Simulation summary

An O atom (neighbours Ga at 1.82 Å (which has 4 O), Zn at 1.96 Å (3 O), In at 2.15 Å (5 O); 2.82 Å from the defect) at interstitial H (charge 0; as H on metal; nearest metals Zn at 1.7 Å, Zn at 1.7 Å, Zn at 3.3 Å, Ga at 3.4 Å and In at 3.5 Å) in non-crystalline In–Ga–Zn oxide with [In]:[Ga]:[Zn] = 1:1:4 was studied in HSE06 on r²SCAN geometries (remark: a learned potential made the glass; the structure isn't a minimum in HSE06; this form is never the stable one in HSE06), where its s-projected atomic spin population (PAW sphere) equals 0.001 electrons and its p spin population ρp inside the atom's PAW sphere equals 0.061 electrons.